First-principles data

Crystal  Space group  System  Theory  Remark  Result
the reaction CHCC* → CH* + C2* on Al/Cu-terminated η2-CuAl(001) (axes b < c < a)  -  -  RPBE//rev-vdW-DF2  the surface itself rearranges; a much lower path may exist  barrier height from the adsorbed reactant to the transition state 2.11 eV
amorphous oxide of Ga and Zn in the atomic ratio 2:1  -  Ga atom (neighbours O at 1.83, 1.83, 1.85 and 1.88 Å; nearest metal Ga at 2.88 Å; 1.93 Å from the defect) at an O vacancy (charge +2; the missing O was bonded to 2 Ga and 1 Zn; nearest metals Ga at 1.9 Å, Ga at 2.2 Å, Zn at 2.5 Å, Ga at 3.4 Å and Ga at 3.5 Å)  r2SCAN ΔSCF  not checked against measurements; a learned potential made the glass; without the cell's charged background, about 0.2 eV higher per unit of positive charge  ΔBE(Ga 2p) relative to the Ga mean in the defect-free film 0.60 eV
Ta2C  P-3m1  F migration by the interstitial mechanism, at the highest saddle for diffusion within the (001) plane, F next to 3 Ta and 1 C  DFT (r2SCAN)  -  lower F vibrational frequency ħω normal to the jump path in a rigid host lattice 63 meV; upper local-mode energy ħω_⊥ of fluorine transverse to the path (frozen host) 75 meV
surface dissociation step CHCHCHC* + * → CCHCHC* + H* on Al/Ru-terminated RuAl(110)  -  -  rev-vdW-DF2  this method missed its lab check  barrier height from the adsorbed reactant to the transition state 0.19 eV